Calculated properties

MnTiO3-I (using the r2SCAN+U-optimized structure) was studied in PBE0, where its computed Eg (direct) equals 4.40 eV.
Within PBE0, Ba6Al4(B6O13)(B6O14)(BO3)2 [P-1] is found to have a computed Eg (direct) of 7.01 eV.